First-principles data

AgInGa5 in P4/mmm, -2.4% biaxial strain in the (110) plane by DFT (PBEsol) → mean density of states in a window of roughly ±0.2 eV centred on E_F 0.389 states/eV per atom, strain energy 0.783 meV atom⁻¹, average in-plane stress (σ_xx + σ_yy)/2 (tensile > 0) -0.758 GPa
Ba2MnIn2O6 in R-3m by PBEsol+DMFT → maximum PM-phase persistent d-shell moment 3.121 μ_B, largest instantaneous d-electron local moment 3.315 μ_B
lutetium trifluoride (LuF3) in P63/mmc by SCAN → CBM effective mass 0.45 m0
Rb4BeAsP in P1 by PET-MAD-S 1.6 (machine-learned potential) → B_0 17 GPa
ordered In0.625Ga0.375Te0.5Se0.5 in P3m1, at 4 GPa by HSE06+D3 → cell volume per atom 27.5 A^3/atom
ordered In0.875Ga0.125Se0.5S0.5 in P3m1, at 1 GPa by GW (G0W0@PBEsol) → calculated bandgap 1.30 eV
TaNb6WC4 in P3m1, -1% biaxial strain in the (0001) plane by HSE06 hybrid DFT → mean density of states in a window of roughly ±0.4 eV centred on E_F 0.274 states/eV per atom, strain energy 4.771 meV atom⁻¹, average in-plane stress (σ_xx + σ_yy)/2 (tensile > 0) -5.693 GPa
AlB2N2Sb in P3m1 by DFT (PBEsol) → E_f -0.03 eV atom⁻¹
Cd3Mg2Se4Te in R3m by PET-OMAD-S+D3(BJ) (machine-learned potential) → cell volume per atom 27.6 A^3/atom
YGa3 in Pm-3m, -3% biaxial strain in the (001) plane, other dimensions held by LAK (remark: doubtful) → Fermi velocity averaged over the Fermi surface 7.230 10⁵ m/s
CaInAlSe4 in I-4 by CAM-B3LYP → calculated bandgap 5.90 eV
Sr2PtAuGa12 in I4/mmm, +2% biaxial strain in the (100) plane by HISS → mean density of states in a window of roughly ±0.4 eV centred on E_F 0.229 states/eV per atom, strain energy 6.043 meV atom⁻¹, average in-plane stress (σ_xx + σ_yy)/2 (tensile > 0) 2.411 GPa